Computed values

surface reaction C$_2$H$_4$* + O* ⟶ CH$_2$CH* + OH* on the Mo(111) slab; harmonic transition-state theory on RPBE//rev-vdW-DF2; log10 of the forward rate coefficient in s⁻¹ per surface site at 200 °C, for unit coverages of the reactants: 3.0; log10 of the forward rate coefficient in s⁻¹ per surface site at 300 °C, for unit coverages of the reactants: 4.7; log10 of the forward rate coefficient in s⁻¹ per surface site at 400 °C, for unit coverages of the reactants: 5.9; log10 of the reverse rate coefficient in s⁻¹ per surface site at 300 °C, for unit coverages of the reacting species: 7.3
CH$_3$* dissociation to CH$_2$* + H* at the (0001) surface of ruthenium; harmonic transition-state theory on RPBE//rev-vdW-DF2; log₁₀ of the forward rate constant k$_f$ (s⁻¹) at 200 °C: 8.9; log₁₀ of the forward rate constant k$_f$ (s⁻¹) at 300 °C: 9.6; log₁₀ of the forward rate constant k$_f$ (s⁻¹) at 400 °C: 10.1; log10 of the reverse rate coefficient in s⁻¹ per surface site at 300 °C, for unit coverages of the reacting species: 7.7